DFT results

With r2SCAN, we obtain for the zinc-sulfur pair (Zn<sub>Al</sub>–S<sub>N</sub>) in 2H-AlN (charge state 0) (remark: such values missed their lab check) an initial-state N 1s binding-energy shift from the perfect crystal (mean over 2 atoms 2.4 Å from the defect's centre) of -0.40 eV, an initial-state N 1s binding-energy shift from the perfect crystal (one atom 2.5 Å from the defect's centre) of -0.29 eV, an initial-state N 1s binding-energy shift from the perfect crystal (one atom 3.0 Å from the defect's centre) of -0.02 eV, an initial-state N 1s binding-energy shift from the perfect crystal (one atom 3.9 Å from the defect's centre) of 0.07 eV and an initial-state N 1s binding-energy shift from the perfect crystal (one atom 5.4 Å from the defect's centre) of 0.31 eV.
Calculations on the scandium-aluminum pair (Sc<sub>Ga</sub>–Al<sub>Ga</sub>) in wurtzite GaN (charge state 0) with r2SCAN (remark: such values missed their lab check) yield an initial-state N 1s binding-energy shift from the perfect crystal (one atom 1.2 Å from the defect's centre) of -0.66 eV, an initial-state N 1s binding-energy shift from the perfect crystal (one atom 2.0 Å from the defect's centre) of -0.06 eV, an initial-state N 1s binding-energy shift from the perfect crystal (mean over 2 atoms 2.6 Å from the defect's centre) of -0.45 eV, an initial-state N 1s binding-energy shift from the perfect crystal (mean over 2 atoms 3.0 Å from the defect's centre) of -0.21 eV and an initial-state N 1s binding-energy shift from the perfect crystal (one atom 3.5 Å from the defect's centre) of -0.39 eV.